{"compound": "triclinic InCuBi₂O₆", "space_group": "P1", "method": "r2SCAN+rVV10", "formation energy from the elements [eV/atom]": -1.26}
{"compound": "triclinic SnBaSb₂S₆", "space_group": "P1̄", "method": "r²SCAN", "formation energy from the elements [eV/atom]": -0.81}
{"compound": "Ca7B2", "space_group": "P31m", "method": "r²SCAN", "formation energy from the elements [eV/atom]": -0.03}
{"compound": "orthorhombic RuCuO₄", "space_group": "Cmcm", "method": "r2SCAN+rVV10", "formation energy from the elements [eV/atom]": -0.82}
{"compound": "tetragonal AlMn₄Ti₃", "space_group": "P4/mmm", "method": "r²SCAN", "formation energy from the elements [eV/atom]": -0.20}
{"compound": "triclinic TaBF₈", "space_group": "P1̄", "method": "r2SCAN+rVV10", "formation energy from the elements [eV/atom]": -3.29}
{"compound": "triclinic SnIn₂O₅", "space_group": "P1", "method": "r2SCAN+rVV10", "formation energy from the elements [eV/atom]": -1.89}
{"compound": "monoclinic Na₂Si₂O₅·10H₂O", "space_group": "C2", "system": "no spin", "method": "r2SCAN+rVV10", "formation energy from the elements [eV/atom]": -1.44}
{"compound": "Ag3GaSiO5", "space_group": "P4/n", "method": "r²SCAN", "formation energy from the elements [eV/atom]": -1.48}
{"compound": "monoclinic ordered Ta₀.₅Nb₀.₅Sb", "space_group": "C2/m", "method": "r2SCAN+rVV10", "formation energy from the elements [eV/atom]": -0.23}
{"compound": "trigonal GeTaS₄", "space_group": "P3m1", "method": "r2SCAN+rVV10", "formation energy from the elements [eV/atom]": -0.74}
{"compound": "trigonal Zr₂AsF₂", "space_group": "P3̄m1", "method": "r2SCAN+rVV10", "formation energy from the elements [eV/atom]": -2.33}
{"compound": "tetragonal VTi₂Ba₃N₆", "space_group": "P4/nmm", "method": "r²SCAN", "formation energy from the elements [eV/atom]": -1.40}
{"compound": "MgW3N6", "space_group": "R3m", "method": "r²SCAN", "formation energy from the elements [eV/atom]": -0.65}
{"compound": "triclinic Cu₂Ge₂Te₃", "space_group": "P1", "method": "r2SCAN+rVV10", "formation energy from the elements [eV/atom]": -0.07}
{"compound": "rhombohedral MoSc₃N₅", "space_group": "R3̄m", "method": "r²SCAN", "formation energy from the elements [eV/atom]": -1.51}